Calculated properties

compound  symmetry  method  remark  lowest plasmon resonance energy (max-conductivity or avg. polarization) [eV]
trigonal Hf4C3Cl2  P-3m1, trigonal  r2SCAN, for the best-conducting or the mean polarisation  above a zero of ε1 at 1.95 eV that is too damped to count  21.59